First-principles data

With r2SCAN+rVV10, we obtain for HfI4 adsorbed on a full inhibitor layer of 3-hexyne (bound by hexyne → C6H9* + ½ H2; 3.2 per nm²), less one molecule per cell, on clean ruthenium (0001) surface (1.57 nm² surface unit cell) (remark: it binds more strongly between the inhibitors) a nearest-neighbor distance from the molecule's I to inhibitor H of 3.19 angstrom, a Δz of the precursor's Hf from the undisturbed layer's top heavy atom, positive above it of 3.0 angstrom and a net QTAIM (Bader) charge of the adsorbed species of 0.03 e.
With r2SCAN+rVV10, we obtain for HfI4 adsorbed on a full inhibitor layer of aniline (bound by aniline + OH* → C6H6N* + H2O; 4.2 per nm²), less one molecule per cell, on amorphous HfO2 with 6.7 OH/nm² (1.19 nm² surface unit cell) (remark: one patch of a glass that a learned potential made) a nearest-neighbor distance from the molecule's I to inhibitor H of 2.99 angstrom, a Δz of the precursor's Hf from the undisturbed layer's top heavy atom, positive above it of 0.1 angstrom and a net QTAIM (Bader) charge of the adsorbed species of 0.05 e.
With r2SCAN+rVV10, we obtain for HfI4 adsorbed on a full inhibitor layer of bis(dimethylamino)dimethylsilane (bound by SiMe2(NMe2)2 → SiC4H12N* + C2H6N*; 1.3 per nm²) on clean tungsten (110) surface (1.48 nm² surface unit cell) (remark: it binds more strongly between the inhibitors) a nearest-neighbor distance from the molecule's I to inhibitor H of 3.10 angstrom, a Δz of the precursor's Hf from the undisturbed layer's top heavy atom, positive above it of 3.2 angstrom and a net QTAIM (Bader) charge of the adsorbed species of -0.07 e.